| Compound | Space group | System | Functional | Remark | Result |
|---|---|---|---|---|---|
| ZnHgCd2S4 | P-4m2, tetragonal | - | HSE06 hybrid DFT | - | calculated bandgap energy 1.78 eV |
| Nb5MoCN5 | P3m1 | - | r2SCAN meta-GGA | - | formation energy from the elements -1.02 eV per atom |
| CaSr3Cl4Br4 | Cm, monoclinic | - | SevenNet-l3i5 (machine-learned potential) | - | S-wave velocity of the polycrystalline material 1.659 km s⁻¹; θD from elastic constants 172.0 K |
| SnLu4C2Sb | P-6m2, hexagonal | - | PET-OMAD-S (machine-learned potential) | - | lowest Γ-point phonon frequency excluding acoustic modes (imaginary reported as negative) 38.09 cm⁻¹ |
| Al3GaP4 | P3m1, trigonal | cell parameters taken from GaAl3As4 | DFT (PBEsol) | without LO-TO splitting | highest-frequency Γ mode without LO–TO splitting 404 cm⁻¹ |
| Mo2TiSiC4 | P3m1, trigonal | - | r2SCAN meta-GGA | - | formation energy from the elements 0.03 eV per atom |
| Mg4Se3Te | Cm | -0.5% uniaxial strain along [010] | HSE06 hybrid DFT | - | calculated bandgap energy 2.89 eV |
| Sr4N2HI | R-3m, rhombohedral | - | HSE06 hybrid DFT | - | bulk modulus B0 44 GPa |
| Zn2AuSrGe | I4mm, tetragonal | - | PET-OMat-S (machine-learned potential) | - | formation energy from the elements -0.47 eV per atom |
| PbMnSc | P6_3/mmc, hexagonal | - | HSE06 hybrid DFT | doubtful | maximum phonon frequency at Γ (simulation cell) 195.0 cm⁻¹; mixing energy relative to Sc2Pb and Mn2Pb in the P63/mmc structure -120.3 meV per atom |
| RuScGe | P-62m, hexagonal | - | r2SCAN meta-GGA | - | ρph(300 K) in the ab plane 1126 μΩ-cm; phonon-limited electrical resistivity ρc at 300 K 27.04 μΩ-cm; electron-phonon coupling parameter 0.375; 300 K electron mean free path 3.858 nm |
| Li2GeSe2Te | Imm2, orthorhombic | - | DFT (PBEsol) | without LO-TO splitting | highest-frequency Γ mode without LO–TO splitting 368 cm⁻¹ |